DFT results

According to r2SCAN meta-GGA, Sr3ZrSe5 (strontium zirconium selenide) [Pnma] has an average volume per atom of 31 Å³ per atom.
According to HSE06 hybrid DFT, MnInGaAlO6 [P1] has a theoretical min. direct gap of 3.05 eV.
At the r2SCAN+rVV10 level, CoGaTaS5 (cobalt gallium tantalum sulfide) [P6_3mc] shows a ΔE_f of -0.7 eV/atom.
According to r2SCAN meta-GGA, LaZrO2 (lanthanum zirconium oxide) [P1] has a magnetic moment per atom of 0.0 μB/atom.